DFT results

amorphous Al<sub>2</sub>O<sub>3</sub> surface with 7.2 F atoms per nm², HfCl4 adsorbed on a full inhibitor layer of (dimethylamino)trimethylsilane (bound by SiMe3(NMe2) → SiMe3(NMe2)*; 0.9 per nm²), lateral cell area: 1.11 nm²; r²SCAN+rVV10 (remark: one patch of a glass that a learned potential made; the slab has a lower form); nearest-neighbor distance from the molecule's Hf to surface F 2.26 angstrom; h(Hf) of the precursor above the uppermost heavy atom of the unperturbed layer -1.3 angstrom; Bader net charge of the adsorbate -0.05 e
pristine (100) surface of TiN, reaction NiCp2 → Ni(C5H5)* + C5H5* (NiCp2 = bis(cyclopentadienyl)nickel) at a full inhibitor layer of butanethiol (bound by BuSH → C4H9S* + ½ H2; 5.6 per nm²), less one molecule per cell,, 1.78 nm² surface unit cell, gas-phase pressure of 10 Pa; transition-state theory on rev-vdW-DF2//r²SCAN+rVV10 (remark: not checked against measurements; from a constrained structure, not a true saddle; the final products' energy is unknown; the inhibitors move aside, over an unknown barrier; the reference layer relaxed to a lower form; with estimated vibrations); log10 of the net rate per site in s⁻¹ at 150 °C, for this reaction in the absence of competing ones -47.6; log10 of the net rate per site in s⁻¹ at 250 °C, for this reaction in the absence of competing ones -38.5; log10 of the net rate per site in s⁻¹ at 350 °C, for this reaction in the absence of competing ones -32.2
(0001)-oriented wurtzite ZnO with a hydroxyl-terminated surface carrying 5.6 bridged OH groups/nm², reaction [C4H9S]* + MoO2Cl2 → Cl* + [C4H9S]MoO2Cl at a full inhibitor layer of butanethiol (bound by BuSH + OH* → C4H9S* + H2O; 5.5 per nm²), less one molecule per cell,, 1.44 nm² surface unit cell, gas-phase pressure of 10 Pa; transition-state theory on rev-vdW-DF2//r²SCAN+rVV10 (remark: not checked against measurements; from a constrained structure, not a true saddle; in the adsorbed product the ligand only bridges to the surface; other bonds change too; the polar slab has an unscreened field; the separated products may be too high; the top may be a constrained point on the way into the layer; with estimated vibrations); log10 of the net rate per site in s⁻¹ at 250 °C, for this reaction in the absence of competing ones -7.4; log10 of the net rate per site in s⁻¹ at 400 °C, for this reaction in the absence of competing ones -6.1; log10 of the net rate per site in s⁻¹ at 550 °C, for this reaction in the absence of competing ones -5.2
clean W(110) surface, reaction [C4H9S]* + Hf(OtBu)4 → OtBu* + [C4H9S]Hf(OtBu)3 (Hf(OtBu)4 = tetrakis(tert-butoxo)hafnium) at a full inhibitor layer of butanethiol (bound by BuSH → C4H9S* + ½ H2; 6.1 per nm²), less one molecule per cell,, lateral cell area: 1.48 nm²; rev-vdW-DF2//r²SCAN+rVV10 (remark: not checked against measurements; from a constrained structure, not a true saddle; the reference layer relaxed to a lower form); apparent activation energy relative to the separated reactants 8.25 eV; E<sub>a</sub> from the adsorbed state 9.12 eV
clean Cu(111) surface, reaction Hf(OiPr)4 → C12H27HfO4* + H* (by C-H scission; Hf(OiPr)4 = tetraisopropoxohafnium) at a full inhibitor layer of butanethiol (bound by BuSH → C4H9S* + ½ H2; 6.1 per nm²), 1.48 nm² surface unit cell, gas-phase pressure of 10 Pa; transition-state theory on r²SCAN+rVV10 (remark: not checked against measurements; a surface atom is drawn up, over an unknown barrier; from a constrained structure, not a true saddle; with estimated vibrations); log₁₀ of the Arrhenius prefactor for the surface reaction starting from the adsorbed state, in s⁻¹, at 250 °C 12.5; log k (base 10, k in s⁻¹) for the surface reaction from the adsorbed state at 250 °C -21.0; lg of the reactive collision probability at the surface at 250 °C -35.4
disordered RuO<sub>2</sub> layer on Ru(0001), with 3.8 OH per nm² (a model of ruthenium's native oxide), tetrakis(ethylmethylamido)hafnium adsorbed, lateral cell area: 1.57 nm²; rev-vdW-DF2//r²SCAN+rVV10 (remark: not checked against measurements; a lower, reacted state exists; includes a change of the surface's moments; includes a rearrangement of the surface; its electronic state is in doubt; one patch of a glass that a learned potential made); molecular adsorption energy (negative if bound) -2.01 eV
amorphous HfO2 with 6.7 OH per nm², reaction Hf(NEtMe)4 → HfC12H32N4(H)* (in which the surface's O-H bond parts, with what it took from the surface in brackets; Hf(NEtMe)4 = tetrakis(ethylmethylamido)hafnium) at a full inhibitor layer of trimethoxy(propyl)silane (bound by Si(nPr)(OMe)3 + H* → SiC5H13O2* + CH4O; 2.5 per nm²), less one molecule per cell,, 1.19 nm² cell, gas at 10 Pa; transition-state theory on rev-vdW-DF2//r²SCAN+rVV10 (remark: not checked against measurements; crowded by its periodic images; one patch of a glass that a learned potential made; the product can fall back, so it assumes a further step that takes 1 s; with estimated vibrations); log10 of the net rate per site in s⁻¹ at 150 °C, for this reaction in the absence of competing ones -13.6; log10 of the net rate per site in s⁻¹ at 250 °C, for this reaction in the absence of competing ones -14.5; log10 of the net rate per site in s⁻¹ at 350 °C, for this reaction in the absence of competing ones -15.1
distorted bare cubic TaN(100) surface, reaction Ru(EtCp)(NC4H4) → Ru(EtCp)* + NC4H4* (Ru(EtCp)(NC4H4) = (ethylcyclopentadienyl)(pyrrolyl)ruthenium), 1.54 nm² surface unit cell, gas-phase pressure of 10 Pa; transition-state theory on rev-vdW-DF2//r²SCAN+rVV10 (remark: this method missed its lab check on sticking probabilities; a higher saddle may lie on the way; a structure isn't fully relaxed; its electronic state is in doubt; the adsorbed molecule has a nearly broken bond; the ideal slab's distortion is peculiar to this cell); k<sub>B</sub> T² d ln k/dT for the reaction from the adsorbed state at 250 °C 0.38 eV; log k (base 10, k in s⁻¹) for the surface reaction from the adsorbed state at 250 °C 9.2; log10 of the forward rate per site in s⁻¹ at 250 °C, ignoring the reverse reaction 4.2
amorphous Si<sub>3</sub>N<sub>4</sub> with 4.3 NH<sub>2</sub> and 4.3 NH per 100 Å² of surface, reaction N-H* + MoCp2H2 → N-MoH2(C5H5)* + CpH (MoCp2H2 = bis(cyclopentadienyl)dihydridomolybdenum) at a full inhibitor layer of acetic acid (bound by AcOH + NH2* → C2H3O2* + NH3; 4.3 per nm²), 1.16 nm² surface unit cell, gas-phase pressure of 10 Pa; transition-state theory on HSE06-D3(BJ)//r²SCAN+rVV10 (remark: not checked against measurements; from a constrained structure, not a true saddle; its edge-sharing tetrahedra may be unusually reactive; one patch of a glass that a learned potential made; the slab has a lower form; with estimated vibrations); log k (base 10, k in s⁻¹) for the surface reaction from the adsorbed state at 250 °C -22.8
clean Mo(110) surface, tricarbonyl(trimethylenemethane)ruthenium adsorbed on a full inhibitor layer of acetic acid (bound by AcOH → C2H3O* + O* + ½ H2; 3.9 per nm²), less one molecule per cell,, 1.54 nm² surface unit cell, gas-phase pressure of 10 Pa; transition-state theory on rev-vdW-DF2//r²SCAN+rVV10 (remark: not checked against measurements; it binds more strongly between the inhibitors; rates may be too high at low temperature; with estimated vibrations); log₁₀ of the equilibrium fractional surface coverage of the undissociated molecule at 250 °C, reactions excluded -10.1
a-SiO<sub>2</sub> slab with 4.1 surface OH per nm², reaction O-H* + Hf(NMe2)4 → O-Hf(NMe2)3* + HNMe2 (Hf(NMe2)4 = tetrakis(dimethylamido)hafnium) at a full inhibitor layer of octylphosphonic acid (bound by OctPO3H2 + OH* → PC8H18O3* + H2O; 4.1 per nm²), less one molecule per cell,, 1.45 nm² surface unit cell, gas-phase pressure of 10 Pa; transition-state theory on ωB97M-V//r²SCAN+rVV10 (remark: not checked against measurements; an unconfirmed saddle; one patch of a glass that a learned potential made; the reference layer relaxed to a lower form; the slab has a lower form; with estimated vibrations); log k (base 10, k in s⁻¹) for the surface reaction from the adsorbed state at 250 °C 2.7
dimerized Si(100)-(2×1) slab bearing one NH<sub>2</sub> per dimer along one side of the row and one H per dimer along the other, reaction [C4H9S]* + Hf(NMe2)4 → NMe2* + [C4H9S]Hf(NMe2)3 (Hf(NMe2)4 = tetrakis(dimethylamido)hafnium) at a full inhibitor layer of butanethiol (bound by BuSH + NH2* → C4H9S* + NH3; 3.4 per nm²), less one molecule per cell,, lateral cell area: 1.18 nm²; optB88-vdW//r²SCAN+rVV10 (remark: not checked against measurements); adsorbed-product state energy with respect to the isolated reactants -1.15 eV
clean Ru(0001) surface, reaction MoOCl4 → MoCl4* + O*, lateral cell area: 1.01 nm²; rev-vdW-DF2//r²SCAN+rVV10 (remark: r2SCAN+rVV10 missed its lab check on barriers; a higher saddle may lie on the way; a lower path may exist); apparent activation energy relative to the separated reactants -3.88 eV; highest barrier measured from an on-path minimum 0.16 eV
W native oxide, modeled as a-WO<sub>3</sub> with 4.1 OH/nm², H2O adsorbed on a full inhibitor layer of butylphosphonic acid (bound by BuPO3H2 + OH* → PC4H10O3* + H2O; 1.4 per nm²), 1.46 nm² surface unit cell, gas-phase pressure of 10 Pa; transition-state theory on optB88-vdW//r²SCAN+rVV10 (remark: r2SCAN+rVV10 missed its lab check on layers' densities and losses; one patch of a glass that a learned potential made); log₁₀ of the equilibrium fractional surface coverage of the undissociated molecule at 250 °C, reactions excluded -6.4
model of the native oxide film on cobalt, wurtzite CoO(0001) with bridging OH at a surface density of 5.7 nm⁻², reaction MoO2Cl2 → MoO2Cl* + Cl* at a full inhibitor layer of 3-hexyne (bound by hexyne + H* → C6H11*; 2.8 per nm²), less one molecule per cell,, 1.40 nm² surface unit cell, gas-phase pressure of 10 Pa; transition-state theory on HSE06-D3(BJ)//r²SCAN+rVV10 (remark: not checked against measurements; a lower path may exist; a surface atom is drawn up, over an unknown barrier; from a constrained structure, not a true saddle; the rate leaves out the wait in a deeper state, so may be far too fast; the reference layer relaxed to a lower form; the top may be a constrained point on the way into the layer; with estimated vibrations); log k (base 10, k in s⁻¹) for the surface reaction from the adsorbed state at 400 °C 0.2
a-MoO<sub>3</sub> surface (4.1 OH nm⁻²) representing the native oxide of molybdenum, reaction [C5H5N]* + Ru(tmm)(CO)3 → [C5H5N]Ru(tmm)(CO)2* + CO (Ru(tmm)(CO)3 = tricarbonyl(trimethylenemethane)ruthenium) at a full inhibitor layer of pyridine (bound by pyridine → C5H4N* + H*; 2.0 per nm²), lateral cell area: 1.46 nm²; r²SCAN+rVV10 (remark: not checked against measurements; a structure isn't fully relaxed; from a constrained structure, not a true saddle; one patch of a glass that a learned potential made); apparent activation energy relative to the separated reactants 1.51 eV; E<sub>a</sub> from the adsorbed state 2.39 eV
hydroxylated monoclinic ZrO2(-111), with 4.5 bridging OH per nm², tricarbonyl(trimethylenemethane)ruthenium adsorbed on a full inhibitor layer of ethanol (bound by EtOH + OH* → C2H5O* + H2O; 4.5 per nm²), less one molecule per cell,, 1.33 nm² cell, gas at 10 Pa; transition-state theory on HSE06-D3(BJ)//r²SCAN+rVV10 (remark: not checked against measurements; with estimated vibrations); log₁₀ of the equilibrium fractional surface coverage of the undissociated molecule at 250 °C, reactions excluded -4.9
Si0.5Ge0.5(100)-(2×1), with one H on each dimer atom, reaction Si-H* + SiH3Cl → Si-Cl* + SiH4, 1.22 nm² cell, gas at 10 Pa; transition-state theory on optB88-vdW//r²SCAN+rVV10 (remark: r2SCAN+rVV10 missed its lab check on sticking probabilities; one random arrangement of the alloy; with estimated vibrations); log10 of the net rate per site in s⁻¹ at 150 °C, for this reaction in the absence of competing ones -14.1; log10 of the net rate per site in s⁻¹ at 250 °C, for this reaction in the absence of competing ones -11.1; log10 of the net rate per site in s⁻¹ at 350 °C, for this reaction in the absence of competing ones -9.1; log10 of the net rate per site in s⁻¹ at 450 °C, for this reaction in the absence of competing ones -7.6